We ran r2SCAN+rVV10 on the Ta-Mo-Ni compound Ta2MoNi (P4/mmm) and found that its density of states N(E) averaged over approximately EF ± 0.2 eV is 0.867 states/eV per atom and its avg. Fermi velocity vF is 3.418 10⁵ m/s.